Simulation summary

Formula; Symmetry; Case; Theory; ¹³C hyperfine tensor eigenvalue with the smallest absolute value [MHz]; A(¹³C) principal value (second largest in magnitude) [MHz]; Principal ¹³C hyperfine coupling constant of largest magnitude [MHz]; Core polarisation term of the ¹³C isotropic HFCC [MHz]
4H-SiC; -; point defect Zn_Si, 4H polytype, charge +1, spin 3/2, on the hexagonal site of Si, about C3v symmetry, nucleus: C with 4 Si at 1.88 to 1.89 Å, 2.95 Å from the atom with the most spin, mean of 6 alike; HSE06 hybrid DFT; 0.68; 0.88; 7.47; -2.60
C; Fd3̄m; point defect Nᵢ, charge 0, spin 1/2, about C2v symmetry, nucleus: C with 4 C at 1.56 to 1.60 Å, 2.54 Å from the atom with the most spin, mean of 2 alike; HSE06 hybrid DFT; 7.91; 8.32; 11.1; 0.36